WC run on Ni4PtFeMn2 (space group #65) (remark: doubtful: it includes the strain energy of another functional's geometry) finished: mixing enthalpy with respect to Cmmm Mn3PtNi4 and Cmmm Fe3PtNi4 = 15.83 meV/atom